DFT results

We ran r2SCAN meta-GGA on CaAlTaO5 [C2/c] and found that its cohesive energy with spin-orbit coupling is 6.74 eV/atom.

When La2Ni3PdP4 [P-4m2, tetragonal] is calculated with r2SCAN meta-GGA, the resistivity times mean free path along worst axis is 43.6 ×10⁻¹⁶ Ω m².

We ran r2SCAN meta-GGA on tetragonal Fe3B [I-4, tetragonal] and found that its mean Bader basin volume (Fe) is 10.2 Å³ and its mean Bader basin volume (B) is 9.0 Å³.

We ran r2SCAN meta-GGA on YNi3Si [P4mm, tetragonal] and found that its interband ε2 (0.5 eV) is 68, its interband ε2 (0.75 eV) is 62, its interband ε2 (1 eV) is 44, its interband ε2 (1.25 eV) is 32, its interband ε2 (1.5 eV) is 25 and its interband ε2 (2 eV) is 19.

We ran r2SCAN meta-GGA on Mn6AlSi [P4/mmm] and found that its electrons per atom (filled shells, Mn 3d) is 5.7, its band centre from the Fermi level (filled shells, Mn 3d) is -2.79 eV, its electrons per atom (filled shells, Al 3p) is 2.7, its band centre from the Fermi level (filled shells, Al 3p) is -3.52 eV, its electrons per atom (filled shells, Si 3p) is 3.4 and its band centre from the Fermi level (filled shells, Si 3p) is -4.07 eV.

When Ba2Pt2Au [Immm, orthorhombic] is calculated with r2SCAN meta-GGA, the resistivity times mean free path along worst axis is 65.2 ×10⁻¹⁶ Ω m².

When NdYbSe3 [Cmcm, orthorhombic] is calculated with r2SCAN+rVV10, the states at the Fermi level is 0.31 per eV per atom.

When SrScAsO [Pmc21, orthorhombic] is calculated with r2SCAN meta-GGA, the field gradient Vzz (Sr) is -2.92 ×10²¹ V/m², the field gradient's asymmetry (Sr) is 0.97, the quadrupole coupling size (Sr) is 21.5 MHz, the highest NQR line (Sr) is 3.30 MHz, the field gradient Vzz (Sc) is -6.49 ×10²¹ V/m² and the field gradient's asymmetry (Sc) is 0.59.

When LaMoO4Cl [C2/m, monoclinic] is calculated with r2SCAN meta-GGA, the quadrupole coupling size (Mo) is 3.83 MHz, the highest NQR line (Mo) is 1.14 MHz, the field gradient Vzz (Cl) is 2.70 ×10²¹ V/m², the field gradient's asymmetry (Cl) is 0.34, the quadrupole coupling size (Cl) is 5.33 MHz and the highest NQR line (Cl) is 2.72 MHz.

We ran r2SCAN+rVV10 on (HCl)2(SeCl4) [C2/c] and found that its energy above hull is 25 meV/atom, its cohesive energy is 2.24 eV/atom and its density is 2.36 g/cm³.

When Ir5ZnGa4 [P4/mmm] is calculated with r2SCAN meta-GGA, the formation energy is -0.44 eV per atom.

We ran r2SCAN meta-GGA on TlSr2YCu2O7 [P4/mmm] and found that its hole mass (in the ab plane) is 0.37 m_e.

We ran r2SCAN meta-GGA on Mg3Ni2Al [Fd-3m, cubic] and found that its interband ε2 (3 eV) is 14 and its interband ε2 (5 eV) is 3.9.

We ran r2SCAN+U+rVV10 on CsCr(NH3)6(ClO4)2Cl2 [R-3, rhombohedral] and found that its shear modulus is 8.0 GPa, its Young's modulus is 21.5 GPa, its Poisson ratio is 0.34, its density is 2.26 g/cm³, its hydrostatic bulk modulus is 21.8 GPa and its universal anisotropy index is 1.5.

We ran r2SCAN meta-GGA on CoGa2Al6 [P-62m, hexagonal] and found that its bulk modulus is 86 GPa.

When YMg11Au [C2/m, monoclinic] is calculated with r2SCAN meta-GGA, the bulk modulus is 47 GPa.

We ran r2SCAN meta-GGA on HfNi9Zn2 [P4/mmm, tetragonal] and found that its mean Bader charge (Hf) is 1.59 e, its mean Bader charge (Ni) is -0.25 e and its mean Bader charge (Zn) is 0.31 e.

When Ca2Mg5As3N2 [I4/mmm, tetragonal] is calculated with r2SCAN meta-GGA, the mean Bader basin volume (Ca) is 13.8 Å³, the mean Bader basin volume (Mg) is 5.6 Å³, the mean Bader basin volume (As) is 38.7 Å³ and the mean Bader basin volume (N) is 19.1 Å³.

We ran r2SCAN meta-GGA on Pt5CuZn6 [P2/m, monoclinic] and found that its nearest neighbours (Pt–Zn) is 2.61 Å and its nearest neighbours (Cu–Zn) is 2.65 Å.

We ran r2SCAN meta-GGA on ScCuZn4 [Pmma] and found that its width of hyperbolic range is 0.00 eV and its mean interband ε2 from 800 to 2500 nm is 33.

When MgIrCl6 [C2, monoclinic] is calculated with r2SCAN+rVV10, the mean Bader charge (Mg) is 1.73 e, the mean Bader charge (Ir) is 1.22 e and the mean Bader charge (Cl) is -0.49 e.

We ran r2SCAN meta-GGA on Cu8Sb [I4/mmm, tetragonal] and found that its field gradient Vzz (Sb) is -4.84 ×10²¹ V/m², its field gradient's asymmetry (Sb) is 0.00, its quadrupole coupling size (Sb) is 63.5 MHz and its highest NQR line (Sb) is 19.1 MHz.

We ran r2SCAN+rVV10 on C3H9Br2N [P21/c, monoclinic] and found that its mean Bader charge (C) is 0.17 e, its mean Bader charge (H) is 0.17 e, its mean Bader charge (N) is -1.12 e and its mean Bader charge (Br) is -0.45 e.

We ran r2SCAN meta-GGA on Ba2SrCaAu [P4/mmm, tetragonal] and found that its mean Bader charge (Ba) is 0.94 e, its mean Bader charge (Sr) is 1.02 e, its mean Bader charge (Ca) is -1.00 e and its mean Bader charge (Au) is -1.89 e.